Compound, Theory, Remark, Result
cubic YSb(100)/hexagonal GaN(10-10), r2SCAN+rVV10 with HSE06 band edges, this method failed a lab check: a barrier's change between two metals on one substrate, electron barrier 1.43 eV; hole barrier 1.77 eV
hexagonal Nb2GaC(0001) on trigonal HfS2(0001), r2SCAN+rVV10, -, shortest distance across 2.41 Å; interface dipole -0.46 eV
β-Al0.75Ga1.25O3/β-Al1.5In0.25Ga0.25O3 on β-Ga2O3(−201), a dielectric-dependent hybrid + spin-orbit coupling, -, electron barrier from the first layer into the second 0.444 eV; calculated first layer's gap 5.731 eV; calculated second layer's gap 6.254 eV
Ta3B4/Cd2SeTe(001) stack, r2SCAN meta-GGA, -, interface energy 1.38 J/m²
crystalline Pd3Mo on amorphous Al2O3, r2SCAN with HSE06 band edges, a learned potential made the glass; doubtful, hole barrier 3.719 eV
tetragonal Cu2HgGeS4(110)/rhombohedral KErTe2(10-14) heterostructure, r2SCAN+rVV10 with HSE06 band edges, 4f levels left out, valence offset (film less substrate) -0.44 eV; conduction offset (film less substrate) -1.01 eV
orthorhombic Co2Si(001) on trigonal AlAsO4(01-12), r2SCAN+rVV10, this method failed a lab check: work of separation, work of separation 1.68 J/m²
trigonal BaMg2Sb2(10-11)/tetragonal Ca4P2O(110) heterostructure, r2SCAN+rVV10 with HSE06 band edges, -, valence offset (film less substrate) 0.31 eV; conduction offset (film less substrate) -0.56 eV
Na(110)/rock salt-structured MgO(110) interface, r2SCAN+rVV10 with HSE06 band edges, -, electron barrier 2.30 eV
interface between a-Y0.6Si0.4O1.7 and 4H-SiC, dielectric-dependent PBE0, a learned potential made the glass, calculated insulator gap 6.907 eV
amorphous SiO2/largely crystalline HfO2 with a layer of Lu-Sr oxide containing 75% Lu and 25% Sr, r2SCAN meta-GGA, a learned potential made the glass, threshold shift -0.418 V; added thickness 2.463 Å; energy per cation from its crystalline oxide -0.158 eV
Mo0.75W0.25Se2 on ZrS2, r2SCAN+rVV10 with HSE06 band edges, -, electron barrier from the lower sheet into the upper 1.193 eV